First-principles data

| Crystal | Space group | System | Theory | Result |
|---|---|---|---|---|
| Ca2NaAsO | P4/mmm | - | PBEsol | directional harmonic mean hole mass ⟨1/m_h*⟩⁻¹ 0.182 m_0; isotropic shear modulus μ (Hill approximation) 48.81 GPa; Young's modulus (Voigt–Reuss–Hill average) 116.1 GPa; elastic tensor component C11 136.2 GPa; elastic tensor component C12 38.60 GPa |
| Pb4BeSSe4 | R3m | - | optB88-vdW | directional harmonic mean hole mass ⟨1/m_h*⟩⁻¹ 0.621 m_0 |
| Rb2AuInBr4 | P2/m | - | LDA | directional harmonic mean hole mass ⟨1/m_h*⟩⁻¹ 1.078 m_0 |
| BeLiP | P4/nmm | +1.5% [001] uniaxial strain, lateral dimensions fixed | LDA (VWN) | directional harmonic mean hole mass ⟨1/m_h*⟩⁻¹ 0.356 m_0 |
| InGa2Al2Sb5 | Cm | - | r²SCAN | directional harmonic mean hole mass ⟨1/m_h*⟩⁻¹ 0.126 m_0 |
| SnPdYLi | F-43m | - | LDA | directional harmonic mean hole mass ⟨1/m_h*⟩⁻¹ 0.264 m_0 |
| LaGeN2F | Cmcm | - | HSE06 | directional harmonic mean hole mass ⟨1/m_h*⟩⁻¹ 0.809 m_0 |
| TaAu3Te4 | P-43m | - | LDA | directional harmonic mean hole mass ⟨1/m_h*⟩⁻¹ 0.267 m_0; isotropic shear modulus μ (Hill approximation) 18.54 GPa; Young's modulus (Voigt–Reuss–Hill average) 46.99 GPa; elastic tensor component C11 61.47 GPa; elastic tensor component C12 19.76 GPa |